Calculated properties

At the rev-vdW-DF2 level, the cyclic adsorbate cyclo[C(CH2CH2)CHCHCHCH] on an Ir(100) slab shows a nearest surface Ir distance from adsorbate C of 2.12 Å and a max. C-C bond length (adsorbate) of 1.52 Å.